Calculated properties

Crystal & Space group & Method & V/N [Å^3/atom] \\
\hline
Nb2CrRh & P4/mmm & PBEsol & 14.9 \\